- RuPbSrBaO6 (F-43m, cubic): OFR2 (remark: not the ground state) formation energy -1.8 eV/atom
- Bi2MgK2Rb2 (R-3m, rhombohedral): B3LYP calculated band gap 1.1 eV
- Cd4S3Se (Pc): HSE volume 26 Å³/atom
- SnAgPd2 (P4/mmm, tetragonal): GGA-PBEsol bulk modulus 146 GPa
- ZnHf8 (I4/mmm, tetragonal): r²SCAN (remark: doubtful: it includes the strain energy of another functional's geometry) formation energy 0.0 eV/atom
- Cd4SSe3 (Pmm2, orthorhombic): r²SCAN bulk modulus 54 GPa
- IrCsS2 (P63/mmc, hexagonal): HISS elastic constant C13 42.17 GPa, elastic constant C33 109.0 GPa, elastic constant C44 36.95 GPa, Poisson's ratio (Hill average) 0.256, longitudinal speed of sound in a polycrystal 4.439 km/s, transverse speed of sound in a polycrystal 2.541 km/s
- C16H10HgN4O2 (P-1, triclinic), at 1 GPa: r2SCAN+D3(BJ) longest distance from Hg to its first shell of neighbours 2.048 Å, change in volume -5.437 %